First-principles data

KCu3Te2 (C2/m) by r²SCAN → ΔE_f -0.40 eV per atom
ScPSe2S2 (P-1) by r2SCAN+rVV10 → mean Bader effective charge Q_B of Sc 1.83 e, mean Bader effective charge Q_B of P 0.98 e, mean Bader effective charge Q_B of Se -0.53 e, mean Bader effective charge Q_B of S -0.88 e
C15H14Cl2N2O2 (P-1) by r2SCAN+rVV10 → H–N nearest-neighbor distance 1.01 angstrom, C–H nearest-neighbor distance 1.08 angstrom, C–O nearest-neighbor distance 1.23 angstrom, C–N nearest-neighbor distance 1.33 angstrom, C–C nearest-neighbor distance 1.38 angstrom, C–Cl nearest-neighbor distance 1.73 angstrom
NiO24P6Sb2Ti3 (R3) by r2SCAN+U → absolute difference between majority- and minority-spin VBM energies 2.47 eV, energy of the other spin channel's band edge above the conduction band minimum 0.04 eV
CsMnS4U (P2_1/m) by r2SCAN+rVV10 → ΔE_f -1.44 eV per atom
Y2MnFeCl2 (P3m1) by r2SCAN+rVV10 → unscreened Drude ħω_p 1.83 eV, minimum unscreened plasma energy over polarizations 0.03 eV, lowest plasmon energy 4.18 eV, interband absorption edge 0.32 eV, transparency bandwidth above the plasmon resonance 0.00 eV, opaque-surface solar absorptance α_sol 64 %
C13H14N4OS (P2_1) by r2SCAN+rVV10 → electron m* (∥ a) 2.1 m_0, effective electron mass along c* 13 m_0, electron mass parallel to the b-axis 21 m_0
RuSiTm (Pnma) by r²SCAN → density of states at the Fermi level 0.72 per eV per atom